Relaxed structures from a DFT study of CH3CH2I adsorbed on Ru(0001) precovered with 1.9 (Cp) per nm²

They can include metastable forms and reference structures, such as a clean host or a free molecule. Learned potentials proposed many of the starting structures, and made any amorphous part.

A slab (C17H20IRu100), relaxed in rev-vdW-DF2 with the first 50 atoms held:
138
Lattice="13.5531 0 0 -6.7765 11.7373 0 0 0 25" pbc="T T F"
Ru 0 1.565 6
Ru 2.711 1.565 6
Ru 5.421 1.565 6
Ru 8.132 1.565 6
Ru 10.842 1.565 6
Ru -1.355 3.912 6
Ru 1.355 3.912 6
Ru 4.066 3.912 6
Ru 6.777 3.912 6
Ru 9.487 3.912 6
Ru -2.711 6.26 6
Ru 0 6.26 6
Ru 2.711 6.26 6
Ru 5.421 6.26 6
Ru 8.132 6.26 6
Ru -4.066 8.607 6
Ru -1.355 8.607 6
Ru 1.355 8.607 6
Ru 4.066 8.607 6
Ru 6.776 8.607 6
Ru -5.421 10.955 6
Ru -2.711 10.955 6
Ru 0 10.955 6
Ru 2.711 10.955 6
Ru 5.421 10.955 6
Ru 1.355 0.782 8.138
Ru 4.066 0.782 8.138
Ru 6.777 0.782 8.138
Ru 9.487 0.782 8.138
Ru 12.198 0.782 8.138
Ru 0 3.13 8.138
Ru 2.711 3.13 8.138
Ru 5.421 3.13 8.138
Ru 8.132 3.13 8.138
Ru 10.843 3.13 8.138
Ru -1.355 5.477 8.138
Ru 1.355 5.477 8.138
Ru 4.066 5.477 8.138
Ru 6.777 5.477 8.138
Ru 9.487 5.477 8.138
Ru -2.711 7.825 8.138
Ru 0 7.825 8.138
Ru 2.711 7.825 8.138
Ru 5.421 7.825 8.138
Ru 8.132 7.825 8.138
Ru -4.066 10.172 8.138
Ru -1.355 10.172 8.138
Ru 1.355 10.172 8.138
Ru 4.066 10.172 8.138
Ru 6.777 10.172 8.138
Ru 0.004 10.95 10.243
Ru -0.009 1.563 10.28
Ru 2.708 1.564 10.284
Ru 5.419 1.562 10.285
Ru 8.134 1.562 10.284
Ru 10.849 1.568 10.263
Ru -1.355 3.905 10.27
Ru 1.353 3.914 10.276
Ru 4.066 3.918 10.276
Ru 6.775 3.917 10.281
Ru 9.487 3.921 10.264
Ru -2.721 6.253 10.273
Ru 0.002 6.257 10.279
Ru 2.705 6.261 10.264
Ru 5.421 6.263 10.261
Ru 8.14 6.257 10.266
Ru -4.067 8.616 10.293
Ru -1.358 8.609 10.264
Ru 1.351 8.606 10.286
Ru 4.064 8.604 10.278
Ru 6.771 8.598 10.278
Ru 5.423 10.947 10.253
Ru -5.422 10.956 10.271
Ru -2.709 10.957 10.258
Ru 2.718 10.956 10.275
Ru 1.346 0.781 12.325
Ru 9.489 0.787 12.343
Ru 0.043 3.145 12.322
Ru 2.672 3.138 12.322
Ru 5.426 3.124 12.313
Ru 8.139 3.17 12.311
Ru -1.347 5.469 12.349
Ru 1.347 5.467 12.335
Ru 9.465 5.473 12.342
Ru 0.045 7.828 12.315
Ru 2.661 7.846 12.335
Ru 8.153 7.838 12.321
Ru 1.377 10.141 12.326
Ru -4.103 10.179 12.329
Ru 4.07 10.155 12.328
Ru 6.819 10.174 12.323
Ru 4.04 0.807 12.433
Ru 6.775 0.792 12.38
Ru 12.219 0.762 12.389
Ru 10.842 3.119 12.425
Ru 4.052 5.465 12.378
Ru 6.79 5.477 12.442
Ru -2.728 7.825 12.358
Ru 5.432 7.842 12.358
Ru -1.351 10.171 12.354
C -0.287 11.338 14.44
C 11.073 0.318 14.457
C 6.248 1.028 14.489
C 9.794 1.028 14.464
C 4.778 1.211 14.52
C 12.153 1.269 14.521
C 10.123 2.464 14.521
C 11.55 2.614 14.541
C 4.527 5.343 14.511
C 6.616 6.441 14.542
C 4.295 6.768 14.455
C 5.569 7.473 14.486
C -1.559 10.621 14.465
C -2.613 11.649 14.513
C 5.993 5.149 14.553
I -2.234 6.503 14.686
H 3.349 7.237 14.746
H 0.648 10.867 14.76
H 4.391 11.011 14.77
H 9.433 3.213 14.915
H 7.614 6.639 14.934
H -3.608 11.448 14.914
H 8.943 0.625 15.017
H -0.43 1.053 14.971
H 6.929 1.723 14.983
H 4.304 2.093 14.956
H -1.486 3.479 14.956
H 6.455 4.262 14.989
H 3.827 4.653 14.987
H 5.685 8.434 14.993
H -1.669 9.677 15.003
H 0.819 5.482 15.106
H 0.089 7.903 15.175
C -0.327 7.15 15.863
C 0.558 5.955 16.073
H 1.507 6.26 16.55
H 0.089 5.196 16.717
H -0.738 7.603 16.773

A slab (C17H20IRu100), relaxed in rev-vdW-DF2 with the first 50 atoms held:
138
Lattice="13.5531 0 0 -6.7765 11.7373 0 0 0 25" pbc="T T F"
Ru 0 1.565 6
Ru 2.711 1.565 6
Ru 5.421 1.565 6
Ru 8.132 1.565 6
Ru 10.842 1.565 6
Ru -1.355 3.912 6
Ru 1.355 3.912 6
Ru 4.066 3.912 6
Ru 6.777 3.912 6
Ru 9.487 3.912 6
Ru -2.711 6.26 6
Ru 0 6.26 6
Ru 2.711 6.26 6
Ru 5.421 6.26 6
Ru 8.132 6.26 6
Ru -4.066 8.607 6
Ru -1.355 8.607 6
Ru 1.355 8.607 6
Ru 4.066 8.607 6
Ru 6.776 8.607 6
Ru -5.421 10.955 6
Ru -2.711 10.955 6
Ru 0 10.955 6
Ru 2.711 10.955 6
Ru 5.421 10.955 6
Ru 1.355 0.782 8.138
Ru 4.066 0.782 8.138
Ru 6.777 0.782 8.138
Ru 9.487 0.782 8.138
Ru 12.198 0.782 8.138
Ru 0 3.13 8.138
Ru 2.711 3.13 8.138
Ru 5.421 3.13 8.138
Ru 8.132 3.13 8.138
Ru 10.843 3.13 8.138
Ru -1.355 5.477 8.138
Ru 1.355 5.477 8.138
Ru 4.066 5.477 8.138
Ru 6.777 5.477 8.138
Ru 9.487 5.477 8.138
Ru -2.711 7.825 8.138
Ru 0 7.825 8.138
Ru 2.711 7.825 8.138
Ru 5.421 7.825 8.138
Ru 8.132 7.825 8.138
Ru -4.066 10.172 8.138
Ru -1.355 10.172 8.138
Ru 1.355 10.172 8.138
Ru 4.066 10.172 8.138
Ru 6.777 10.172 8.138
Ru 0.004 10.95 10.242
Ru -0.008 1.563 10.279
Ru 2.709 1.564 10.285
Ru 5.419 1.563 10.285
Ru 8.134 1.562 10.283
Ru 10.85 1.568 10.263
Ru -1.355 3.905 10.27
Ru 1.354 3.914 10.276
Ru 4.066 3.918 10.275
Ru 6.774 3.918 10.282
Ru 9.487 3.922 10.264
Ru -2.721 6.253 10.273
Ru 0.002 6.256 10.279
Ru 2.705 6.26 10.264
Ru 5.421 6.262 10.261
Ru 8.141 6.258 10.265
Ru -4.066 8.616 10.293
Ru -1.358 8.609 10.264
Ru 1.351 8.606 10.286
Ru 4.065 8.604 10.279
Ru 6.773 8.599 10.277
Ru 5.424 10.947 10.253
Ru -5.422 10.956 10.271
Ru -2.709 10.957 10.258
Ru 2.718 10.956 10.275
Ru 1.347 0.78 12.325
Ru 9.49 0.787 12.343
Ru 0.044 3.144 12.321
Ru 2.673 3.138 12.323
Ru 5.425 3.125 12.312
Ru 8.139 3.17 12.311
Ru -1.347 5.469 12.349
Ru 1.347 5.466 12.335
Ru 9.466 5.473 12.342
Ru 0.045 7.828 12.315
Ru 2.661 7.843 12.333
Ru 8.154 7.837 12.322
Ru 1.378 10.14 12.326
Ru -4.102 10.179 12.329
Ru 4.071 10.155 12.327
Ru 6.82 10.174 12.323
Ru 4.041 0.807 12.434
Ru 6.775 0.792 12.377
Ru 12.219 0.76 12.391
Ru 10.843 3.119 12.425
Ru 4.053 5.467 12.388
Ru 6.79 5.478 12.438
Ru -2.727 7.825 12.357
Ru 5.43 7.842 12.354
Ru -1.351 10.171 12.355
C -0.291 11.319 14.436
C 11.091 0.318 14.458
C 6.257 1.012 14.486
C 9.805 1.018 14.464
C 4.79 1.209 14.52
C 12.163 1.277 14.523
C 10.123 2.456 14.52
C 11.549 2.618 14.54
C 4.563 5.302 14.52
C 6.608 6.477 14.534
C 4.275 6.714 14.464
C 5.524 7.469 14.48
C -1.57 10.616 14.467
C -2.615 11.653 14.516
C 6.035 5.161 14.553
I -2.229 6.501 14.687
H 3.316 7.148 14.763
H 0.64 10.84 14.754
H 4.418 11.012 14.774
H 9.43 3.202 14.914
H 7.602 6.715 14.914
H -3.61 11.463 14.919
H 8.959 0.607 15.018
H -0.417 1.07 14.969
H 6.945 1.699 14.984
H 4.325 2.096 14.956
H -1.492 3.485 14.956
H 6.532 4.296 14.996
H 3.89 4.582 14.99
H 5.607 8.43 14.995
H -1.688 9.671 15.002
H 0.826 5.477 15.088
H 0.095 7.899 15.18
C -0.317 7.14 15.863
C 0.57 5.945 16.059
H 1.522 6.248 16.532
H 0.107 5.182 16.703
H -0.725 7.585 16.778

A slab (C17H20IRu100), relaxed in rev-vdW-DF2 with the first 50 atoms held:
138
Lattice="13.5531 0 0 -6.7765 11.7373 0 0 0 25" pbc="T T F"
Ru 0 1.565 6
Ru 2.711 1.565 6
Ru 5.421 1.565 6
Ru 8.132 1.565 6
Ru 10.842 1.565 6
Ru -1.355 3.912 6
Ru 1.355 3.912 6
Ru 4.066 3.912 6
Ru 6.777 3.912 6
Ru 9.487 3.912 6
Ru -2.711 6.26 6
Ru 0 6.26 6
Ru 2.711 6.26 6
Ru 5.421 6.26 6
Ru 8.132 6.26 6
Ru -4.066 8.607 6
Ru -1.355 8.607 6
Ru 1.355 8.607 6
Ru 4.066 8.607 6
Ru 6.776 8.607 6
Ru -5.421 10.955 6
Ru -2.711 10.955 6
Ru 0 10.955 6
Ru 2.711 10.955 6
Ru 5.421 10.955 6
Ru 1.355 0.782 8.138
Ru 4.066 0.782 8.138
Ru 6.777 0.782 8.138
Ru 9.487 0.782 8.138
Ru 12.198 0.782 8.138
Ru 0 3.13 8.138
Ru 2.711 3.13 8.138
Ru 5.421 3.13 8.138
Ru 8.132 3.13 8.138
Ru 10.843 3.13 8.138
Ru -1.355 5.477 8.138
Ru 1.355 5.477 8.138
Ru 4.066 5.477 8.138
Ru 6.777 5.477 8.138
Ru 9.487 5.477 8.138
Ru -2.711 7.825 8.138
Ru 0 7.825 8.138
Ru 2.711 7.825 8.138
Ru 5.421 7.825 8.138
Ru 8.132 7.825 8.138
Ru -4.066 10.172 8.138
Ru -1.355 10.172 8.138
Ru 1.355 10.172 8.138
Ru 4.066 10.172 8.138
Ru 6.777 10.172 8.138
Ru 0.004 10.951 10.243
Ru -0.009 1.564 10.28
Ru 2.709 1.564 10.284
Ru 5.419 1.562 10.285
Ru 8.135 1.561 10.285
Ru 10.848 1.567 10.263
Ru -1.354 3.906 10.269
Ru 1.354 3.915 10.276
Ru 4.067 3.919 10.276
Ru 6.775 3.917 10.282
Ru 9.488 3.921 10.265
Ru -2.721 6.253 10.273
Ru 0.002 6.257 10.278
Ru 2.704 6.261 10.264
Ru 5.421 6.262 10.261
Ru 8.141 6.257 10.265
Ru -4.066 8.616 10.293
Ru -1.358 8.608 10.263
Ru 1.351 8.606 10.286
Ru 4.064 8.604 10.279
Ru 6.772 8.599 10.278
Ru 5.423 10.947 10.253
Ru -5.422 10.956 10.27
Ru -2.709 10.957 10.256
Ru 2.717 10.956 10.274
Ru 1.346 0.781 12.325
Ru 9.488 0.791 12.348
Ru 0.043 3.146 12.322
Ru 2.673 3.138 12.322
Ru 5.425 3.124 12.312
Ru 8.139 3.169 12.311
Ru -1.346 5.471 12.349
Ru 1.347 5.467 12.336
Ru 9.465 5.472 12.342
Ru 0.045 7.83 12.314
Ru 2.661 7.845 12.335
Ru 8.153 7.838 12.321
Ru 1.376 10.142 12.326
Ru -4.103 10.179 12.329
Ru 4.068 10.155 12.33
Ru 6.819 10.174 12.323
Ru 4.04 0.807 12.432
Ru 6.776 0.793 12.383
Ru 12.22 0.762 12.382
Ru 10.843 3.12 12.425
Ru 4.053 5.467 12.384
Ru 6.79 5.478 12.44
Ru -2.728 7.825 12.358
Ru 5.431 7.843 12.354
Ru -1.351 10.171 12.351
C -0.276 11.365 14.442
C 11.039 0.319 14.451
C 6.236 1.049 14.491
C 9.785 1.07 14.468
C 4.763 1.211 14.52
C 12.152 1.233 14.514
C 10.161 2.496 14.528
C 11.592 2.596 14.539
C 4.552 5.321 14.517
C 6.611 6.472 14.536
C 4.282 6.738 14.46
C 5.539 7.477 14.482
C -1.537 10.627 14.463
C -2.607 11.639 14.51
C 6.022 5.163 14.554
I -2.229 6.503 14.686
H 3.327 7.183 14.755
H 0.664 10.908 14.766
H 4.325 11.007 14.757
H 9.5 3.264 14.933
H -1.411 3.446 14.941
H 7.607 6.697 14.919
H -3.6 11.421 14.907
H 8.923 0.692 15.022
H -0.44 0.983 14.966
H 6.906 1.759 14.981
H 4.275 2.083 14.959
H 6.508 4.292 14.996
H 3.871 4.611 14.99
H 5.633 8.438 14.992
H -1.633 9.684 15.005
H 0.83 5.495 15.107
H 0.089 7.914 15.168
C -0.323 7.161 15.858
C 0.568 5.972 16.072
H 1.516 6.284 16.546
H 0.105 5.213 16.721
H -0.735 7.616 16.768

A slab (C17H20IRu100), relaxed in rev-vdW-DF2 with the first 50 atoms held:
138
Lattice="13.5531 0 0 -6.7765 11.7373 0 0 0 25" pbc="T T F"
Ru 0 1.565 6
Ru 2.711 1.565 6
Ru 5.421 1.565 6
Ru 8.132 1.565 6
Ru 10.842 1.565 6
Ru -1.355 3.912 6
Ru 1.355 3.912 6
Ru 4.066 3.912 6
Ru 6.777 3.912 6
Ru 9.487 3.912 6
Ru -2.711 6.26 6
Ru 0 6.26 6
Ru 2.711 6.26 6
Ru 5.421 6.26 6
Ru 8.132 6.26 6
Ru -4.066 8.607 6
Ru -1.355 8.607 6
Ru 1.355 8.607 6
Ru 4.066 8.607 6
Ru 6.776 8.607 6
Ru -5.421 10.955 6
Ru -2.711 10.955 6
Ru 0 10.955 6
Ru 2.711 10.955 6
Ru 5.421 10.955 6
Ru 1.355 0.782 8.138
Ru 4.066 0.782 8.138
Ru 6.777 0.782 8.138
Ru 9.487 0.782 8.138
Ru 12.198 0.782 8.138
Ru 0 3.13 8.138
Ru 2.711 3.13 8.138
Ru 5.421 3.13 8.138
Ru 8.132 3.13 8.138
Ru 10.843 3.13 8.138
Ru -1.355 5.477 8.138
Ru 1.355 5.477 8.138
Ru 4.066 5.477 8.138
Ru 6.777 5.477 8.138
Ru 9.487 5.477 8.138
Ru -2.711 7.825 8.138
Ru 0 7.825 8.138
Ru 2.711 7.825 8.138
Ru 5.421 7.825 8.138
Ru 8.132 7.825 8.138
Ru -4.066 10.172 8.138
Ru -1.355 10.172 8.138
Ru 1.355 10.172 8.138
Ru 4.066 10.172 8.138
Ru 6.777 10.172 8.138
Ru 0.004 10.951 10.243
Ru -0.008 1.564 10.28
Ru 2.708 1.563 10.284
Ru 5.419 1.562 10.285
Ru 8.135 1.561 10.285
Ru 10.849 1.567 10.263
Ru -1.354 3.906 10.269
Ru 1.354 3.915 10.276
Ru 4.067 3.918 10.276
Ru 6.775 3.916 10.281
Ru 9.488 3.921 10.265
Ru -2.721 6.253 10.274
Ru 0.002 6.257 10.278
Ru 2.705 6.261 10.264
Ru 5.422 6.263 10.26
Ru 8.14 6.257 10.266
Ru -4.067 8.616 10.293
Ru -1.358 8.608 10.263
Ru 1.351 8.606 10.286
Ru 4.064 8.605 10.278
Ru 6.771 8.598 10.279
Ru 5.423 10.947 10.253
Ru -5.422 10.956 10.27
Ru -2.709 10.957 10.257
Ru 2.718 10.956 10.274
Ru 1.347 0.781 12.325
Ru 9.488 0.79 12.347
Ru 0.044 3.146 12.322
Ru 2.672 3.137 12.322
Ru 5.427 3.124 12.313
Ru 8.139 3.169 12.311
Ru -1.347 5.47 12.349
Ru 1.346 5.467 12.335
Ru 9.464 5.473 12.342
Ru 0.045 7.829 12.314
Ru 2.662 7.848 12.336
Ru 8.153 7.838 12.321
Ru 1.377 10.142 12.326
Ru -4.102 10.179 12.329
Ru 4.069 10.156 12.33
Ru 6.819 10.173 12.323
Ru 4.04 0.807 12.432
Ru 6.776 0.793 12.382
Ru 12.22 0.763 12.384
Ru 10.843 3.12 12.425
Ru 4.052 5.465 12.374
Ru 6.79 5.477 12.443
Ru -2.728 7.825 12.358
Ru 5.433 7.842 12.359
Ru -1.351 10.171 12.352
C -0.279 11.356 14.441
C 11.048 0.318 14.452
C 6.241 1.043 14.49
C 9.788 1.06 14.467
C 4.77 1.213 14.52
C 12.153 1.241 14.516
C 10.153 2.488 14.526
C 11.583 2.6 14.54
C 4.515 5.361 14.506
C 6.621 6.428 14.546
C 4.305 6.791 14.452
C 5.588 7.476 14.488
C -1.545 10.627 14.464
C -2.609 11.645 14.511
C 5.977 5.145 14.552
I -2.224 6.505 14.687
H 3.365 7.272 14.741
H 0.659 10.894 14.764
H 4.342 11.007 14.761
H 9.485 3.252 14.929
H -1.428 3.454 14.945
H 7.62 6.61 14.942
H -3.602 11.434 14.91
H 8.929 0.675 15.021
H -0.437 0.999 14.967
H 6.916 1.747 14.982
H 4.287 2.09 14.957
H 6.425 4.25 14.985
H 3.805 4.684 14.986
H 5.719 8.436 14.992
H -1.647 9.684 15.005
H 0.835 5.5 15.097
H 0.092 7.919 15.163
C -0.315 7.165 15.854
C 0.579 5.977 16.063
H 1.531 6.292 16.529
H 0.121 5.22 16.718
H -0.724 7.618 16.765
